InNa₃O₃ (Pnma) was studied in r²SCAN, where its average volume per atom equals 13.7 Å³ per atom.
Within r²SCAN+rVV10, H₂O₈P₂Si (P1) is found to have a B0 of 40 GPa.
Within r²SCAN, Co2Ge (Cmcm) is found to have a ΔHf of 0.08 eV/atom.
Cl₂La₂O₇Ta₂ (P4₂/m) was studied in r²SCAN, where its B0 equals 78 GPa.
A (103) slab of NiP₂Y (I4̄m2) was studied in r²SCAN (remark: on the Ni side of (103), S next to Ni and Y, H to P and Y), where its adsorption energy ΔE_ads of H₂S dissociated into neighboring fragments, calculated with r2SCAN equals -1.65 eV.
Within r²SCAN+U, GeNiO₆Te (P312) is found to have an average volume per atom of 10.6 Å³ per atom.
Within r²SCAN, C₃Ti₅V (C2/m) (remark: with most of the surface rearranged) is found to have an elongation of the equilibrium crystal shape of 1.13, a flatness of the minimum-surface-energy crystal shape of 1.03, a relative area of the most exposed facet family in the Wulff construction of 25 %, an area-weighted mean surface energy from the Wulff construction of 2.61 J/m2, a formation energy at a particle size of 5 nm of -0.434 eV/atom and a Wulff shape sphericity Ψ of 0.95.
The (10-11) surface of BaTa2O6 (P-31m) was studied in r²SCAN, where its ionisation energy equals 7.26 eV.
Co₃CuGa₄ (P4/mmm) was studied in r²SCAN+rVV10, where its maximum magnetic moment on an individual atom equals 0.80 μB, its saturation magnetic polarisation Js equals 0.00 T and its Fermi-level spin polarization magnitude equals 0.00 %.
A (101̄1) slab of Au₃Cs₂Cu₃S₄ (P3̄m1) was studied in r²SCAN+rVV10 (remark: may be polar), where its surface energy per unit area equals 0.53 J/m2.
Within r²SCAN, a (211) slab of KMnSe₂ (I4̄m2) is found to have a surface energy per unit area of 0.33 J/m2.
Within r²SCAN, C₂Hf₃S (P6₃/mmc) is found to have a net magnetic moment μ of 0.00 Bohr magnetons per atom.